formula  system  functional  remark  result
low quartz (SiO2)  B_Si–Cu_i center, charge +1, spin 1/2, about C1 symmetry, nucleus: O with 1 B at 1.54 Å, 1 Si at 1.66 Å and 1 Cu at 2.00 Å, 2.0 Å from the atom with the most spin  HSE06  -  ¹⁷O isotropic hyperfine coupling constant -51.5 MHz; anisotropic ¹⁷O hyperfine coupling constant b (A∥ = a + 2b) -12.3 MHz; electric quadrupole interaction constant eQV_zz/h of O-17 6.62 MHz; electric field gradient asymmetry parameter 0.48; N↑ − N↓ in the atom's Voronoi cell 0.066 electrons; s contribution to the site's PAW-sphere spin magnetisation 0.006 electrons
monoclinic HfO2  Fe_i, charge +3, spin 3/2, about Ci symmetry, nucleus: O with 3 Hf at 2.07 to 2.08 Å, 3.63 Å from the atom with the most spin, mean of 2 alike  r2SCAN on HSE06 geometries  in a test radical the isotropic part was over 25% off the all-electron value  ¹⁷O isotropic hyperfine coupling constant -0.66 MHz; anisotropic ¹⁷O hyperfine coupling constant b (A∥ = a + 2b) -0.52 MHz